DFT results

Compound, Symmetry, Method, Calculated VBM–CBM gap [eV]
Ba4Te3O, "Pm-3m, No. 221", revPBE0, 2.57